Simulation summary

PBE+D3 predicts that zinc silicon nitride in R3m, #160 has a V/N of 10.6 Å³ per atom.